DFT results

monoclinic Ta4Mo9Sb2As2 (C2/m, No. 12), no spin
functional: r2SCAN meta-GGA
formation energy: -0.14 eV per atom

Mn5MoO13 (P-3)
functional: r2SCAN+U+rVV10
bulk modulus K: 50 GPa

tetragonal barium manganese arsenide (BaMn2As2) (I4/mmm, No. 139), elements: metals
functional: r2SCAN+rVV10
remark: another defect is cheaper
minimum swap energy ΔE_swap over pairs of unlike atoms: 5.70 eV

cubic Ti-Ru compound TiRu3(111) slab (Pm-3m, No. 221)
functional: r2SCAN meta-GGA
work function Φ: 4.60 eV

orthorhombic strontium niobium selenide SrNb2Se4 (P2_12_12_1, No. 19)
functional: r2SCAN meta-GGA
average volume per atom: 24.1 Å³ per atom

triclinic calcium pyroborate (Ca2B2O5) (P-1, No. 2)
functional: r2SCAN meta-GGA
formation energy: -3.06 eV per atom
observed: Ca2B2O5 (P21/c): formation enthalpy -2734.4 kJ/mol (298 K)

GeNb2Se4 (P21/c)
functional: r2SCAN+rVV10
computed band gap Eg: 0.00 eV

tetragonal Mg-Cr-Pd-Pt compound MgCr4Pd5Pt2 (P4/mmm, No. 123)
functional: r2SCAN meta-GGA
shear modulus: 76 GPa
E: 196 GPa

trigonal zinc nickel sulfide Zn18NiS18 (P3m1, No. 156)
functional: HSE06 hybrid DFT
magnetic moment per atom: 0.00 Bohr magnetons per atom

tetragonal copper oxide Cu5O (I4/mmm, No. 139)
functional: r2SCAN meta-GGA
average volume per atom: 11.4 Å³ per atom

orthorhombic thallium copper vanadium selenide Tl2CuVSe4 (Pmn2_1, No. 31)
functional: r2SCAN+rVV10
formation energy: -0.57 eV per atom

cubic tungsten silicide WSi (P2_13, No. 198)
functional: r2SCAN meta-GGA
crystallographic density Dx: 12.26 g cm⁻³
E_compound − E_competing phases: 78 meV/atom
cohesive energy per atom: 6.48 eV per atom
DOS(EF): 0.52 per eV per atom

hexagonal tantalum niobium nitride TaNb2N3 (P-6m2, No. 187), temperature: 300, doping: 20
functional: r2SCAN meta-GGA
computed signed energy gap Eg including SOC (negative for overlapping bands): -0.30 eV

rhombohedral potassium praseodymium selenide KPrSe2 (R-3m, No. 166)
functional: r2SCAN+rVV10
average volume per atom: 31.0 Å³ per atom

orthorhombic aluminum oxyfluoride (AlOF) (Pnma, No. 62)
functional: r2SCAN meta-GGA
formation energy: -3.52 eV per atom

monoclinic chromium titanium oxide Cr2TiO5(10-1) slab (C2/c, No. 15)
functional: r2SCAN meta-GGA
NH3 adsorption energy ΔE_ads in the molecular state from r2SCAN: -1.62 eV

triclinic La7Ni8ScO16(O2)8 (P1, No. 1)
functional: r2SCAN+U
remark: the magnetic order is undecided
largest local moment: 0.98 μ_B
energy gain of the FM state over the most stable alternative spin configuration: -4 meV per magnetic atom

CaCdSi2P4 (Pc), (210) surface
functional: r2SCAN meta-GGA
specific surface energy: 0.66 J/m^2

Ta4FeSi (P4/mcc), (210) surface
functional: r2SCAN meta-GGA
specific surface energy: 2.98 J/m^2

orthorhombic rhodium germanide Rh5Ge3(100) slab (Pbam, No. 55)
functional: r2SCAN meta-GGA
specific surface energy: 1.58 J/m^2

trigonal tin molybdenum oxide SnMo2O8 (P-3m1, No. 164)
functional: HSE06 hybrid DFT
magnetic moment per atom: 0.00 Bohr magnetons per atom

monoclinic potassium bismuth vanadium oxide K16BiV15O48 (Pm, No. 6)
functional: HSE06 hybrid DFT
computed band gap Eg: 3.95 eV

triclinic CsMg2RhTa3O11(OH) (P-1, No. 2)
functional: r2SCAN meta-GGA
surface energy weighted by Wulff facet area fractions: 0.78 J/m^2
proportion of the equilibrium particle surface occupied by the dominant facet type: 36 %
equilibrium morphology flatness: 1.13
Wulff shape elongation: 1.8
sphericity of the Wulff shape: 0.84
energy of formation for a particle 5 nanometres in size: -2.509 eV per atom

hexagonal tantalum selenide Ta3Se4 (P6_3/m, No. 176)
functional: r2SCAN meta-GGA
crystallographic density Dx: 9.38 g cm⁻³
E_compound − E_competing phases: -5 meV/atom
cohesive energy per atom: 5.69 eV per atom
DOS(EF): 0.42 per eV per atom